Compound; Symmetry; System; Functional; Remark; Result
Sr2PtNi3Ge4; P-4m2; neutral Ge vacancy (site 1 of 3), 30-atom cell; r²SCAN; -; density of states within about 0.4 eV of the Fermi energy 0.625 states/eV per atom
Sc2Hf3NbN6; C2/m; -; HISS; -; density of states within about 0.4 eV of the Fermi energy 0.196 states/eV per atom
Ta2Co12AlGa; I4/mmm; -; AM05; -; "density of states within about 0.4 eV of the Fermi energy 1.255 states/eV per atom; spin polarization near the Fermi level -54.60 %; highest spin moment of any atom 1.468 μB"
Y₃IrRhPtZn₃; P3; neutral rhodium interstitial, 27-atom simulation cell; MS1; -; density of states within about 0.4 eV of the Fermi energy 0.495 states/eV per atom
La₂PdSi₃; Fmmm; neutral silicon on the palladium site, 24-atom simulation cell; HSE; -; density of states within about 0.4 eV of the Fermi energy 0.297 states/eV per atom
ordered Hf₀.₁₂₅Zr₀.₈₇₅Si; Cm; -; GGA-PBEsol; -; "density of states within about 0.4 eV of the Fermi energy 0.306 states/eV per atom; mixing enthalpy with respect to Pnma HfSi and Pnma ZrSi 0.182 meV/atom"
SnPtS₃Te; P3m1; phosphorus substituting for sulfur (site 2 of 3), site fraction 1/12; rev-vdW-DF2; -; density of states within about 0.4 eV of the Fermi energy 0.389 states/eV per atom
Pt6Pd2Cu; P-6m2; -; r²SCAN+D3(BJ)+SOC; -; density of states within about 0.4 eV of the Fermi energy 1.137 states/eV per atom
Sc2Zr3N4; P-3m1; Ti substituting for Sc, 1 in 8; GGA-PBEsol; -; "density of states within about 0.4 eV of the Fermi energy 0.407 states/eV per atom; spin polarization near the Fermi level -2.84 %; highest spin moment of any atom 0.064 μB"
Ti3Mo4RuN8; Cm; neutral Mo vacancy (site 3 of 4), 32-atom cell; HSE; -; density of states within about 0.4 eV of the Fermi energy 0.224 states/eV per atom
TaZrS₄; P2/m; antimony substituting for sulfur (next to 2 Ta and 1 Zr), site fraction 1/16; r²SCAN+D3(BJ); doubtful: the average over energy may be far from the value at the Fermi level itself, and can even change the other way; density of states within about 0.4 eV of the Fermi energy 0.321 states/eV per atom
NbPd₂; Fmmm; -; HSE; -; density of states within about 0.4 eV of the Fermi energy 0.411 states/eV per atom